## TiAg₂Al [P4/mmm], (110)-oriented surface, thickness t = 6.3 Å
r2SCAN meta-GGA results
remark: doubtful
density of states N(E) averaged over approximately E_F ± 0.2 eV: 0.534 states/eV per atom